r2SCAN gives Ta substituting for Si at the (112)[1-10] symmetric tilt grain boundary in C11b WSi2 (most stable site, one solute atom per 0.82 nm²) a shortest Ta-Si distance from the solute of 2.57 Å, a shortest Ta-W distance from the solute of 2.73 Å, a Bader charge of the Ta solute of 1.12 e and a Voronoi volume of the Ta solute of 17.5 Å³.